Simulation summary

[r²SCAN with spin–orbit coupling] cubic Ba2ZrGeO6 (space group Fm-3m, No. 225), electrons: Seebeck coefficient S at T = 300 K and doping concentration 1e+18 cm⁻³ = -503 μV/K, Seebeck coefficient S at T = 300 K and doping concentration 1e+19 cm⁻³ = -310 μV/K, Seebeck coefficient S at T = 300 K and doping concentration 1e+20 cm⁻³ = -154 μV/K, Seebeck coefficient S at T = 300 K and doping concentration 1e+21 cm⁻³ = -70 μV/K
[HSE06 with spin–orbit coupling] orthorhombic SrS3 (space group Aea2, No. 41), holes: Seebeck coefficient S at T = 300 K and doping concentration 1e+18 cm⁻³ = 450 μV/K, Seebeck coefficient S at T = 300 K and doping concentration 1e+19 cm⁻³ = 257 μV/K, Seebeck coefficient S at T = 300 K and doping concentration 1e+20 cm⁻³ = 95 μV/K, Seebeck coefficient S at T = 300 K and doping concentration 1e+21 cm⁻³ = 24 μV/K
[HSE06 with spin–orbit coupling] CoSc7Br12 (space group R-3), holes: Seebeck coefficient S at T = 300 K and doping concentration 1e+18 cm⁻³ = 713 μV/K, Seebeck coefficient S at T = 300 K and doping concentration 1e+19 cm⁻³ = 514 μV/K, Seebeck coefficient S at T = 300 K and doping concentration 1e+20 cm⁻³ = 316 μV/K, Seebeck coefficient S at T = 300 K and doping concentration 1e+21 cm⁻³ = 114 μV/K
[r²SCAN with spin–orbit coupling] beta-SeO2 (space group Pmc21), holes: Seebeck coefficient S at T = 300 K and doping concentration 1e+18 cm⁻³ = 627 μV/K, Seebeck coefficient S at T = 300 K and doping concentration 1e+19 cm⁻³ = 430 μV/K, Seebeck coefficient S at T = 300 K and doping concentration 1e+20 cm⁻³ = 238 μV/K, Seebeck coefficient S at T = 300 K and doping concentration 1e+21 cm⁻³ = 91 μV/K
[HSE06 with spin–orbit coupling] wolframite InTaO4 (space group P2/c), electrons: Seebeck coefficient S at T = 300 K and doping concentration 1e+18 cm⁻³ = -570 μV/K, Seebeck coefficient S at T = 300 K and doping concentration 1e+19 cm⁻³ = -373 μV/K, Seebeck coefficient S at T = 300 K and doping concentration 1e+20 cm⁻³ = -185 μV/K, Seebeck coefficient S at T = 300 K and doping concentration 1e+21 cm⁻³ = -62 μV/K
[r²SCAN with spin–orbit coupling] orthorhombic CuNbS3 (space group Pnma, No. 62), holes (remark: The undoped crystal's own electrons and holes change the coefficient by 10 μV/K or more up to 10¹⁹ per cm³ at 600 K and up to 10²⁰ at 900 K, and the second set's often at heavier doping and lower temperature too. Those values hang on the gap, and on giving electrons and holes the same relaxation time. r2SCAN usually makes a gap too narrow. HSE06 gives these bands a gap of 1.01 eV): Seebeck coefficient S at T = 300 K and doping concentration 1e+18 cm⁻³ = 597 μV/K, Seebeck coefficient S at T = 300 K and doping concentration 1e+19 cm⁻³ = 399 μV/K, Seebeck coefficient S at T = 300 K and doping concentration 1e+20 cm⁻³ = 209 μV/K, Seebeck coefficient S at T = 300 K and doping concentration 1e+21 cm⁻³ = 69 μV/K
[r²SCAN with spin–orbit coupling] monoclinic BaAs3 (space group C2/m, No. 12), electrons (remark: The undoped crystal's own electrons and holes change the coefficient by 10 μV/K or more up to 10²⁰ per cm³ at 300 K, up to 10²⁰ at 600 K and up to 10²⁰ at 900 K, and the second set's often at heavier doping and lower temperature too. Those values, of which some even have their sign reversed, hang on the overlap, and on giving electrons and holes the same relaxation time. r2SCAN can close a real gap): Seebeck coefficient S at T = 300 K and doping concentration 1e+18 cm⁻³ = 5 μV/K, Seebeck coefficient S at T = 300 K and doping concentration 1e+19 cm⁻³ = 2 μV/K, Seebeck coefficient S at T = 300 K and doping concentration 1e+20 cm⁻³ = -26 μV/K, Seebeck coefficient S at T = 300 K and doping concentration 1e+21 cm⁻³ = -37 μV/K
[HSE06 with spin–orbit coupling] tetragonal MgHgZn2Se4 (space group I-42m, No. 121), electrons: Seebeck coefficient S at T = 300 K and doping concentration 1e+18 cm⁻³ = -248 μV/K, Seebeck coefficient S at T = 300 K and doping concentration 1e+19 cm⁻³ = -90 μV/K, Seebeck coefficient S at T = 300 K and doping concentration 1e+20 cm⁻³ = -24 μV/K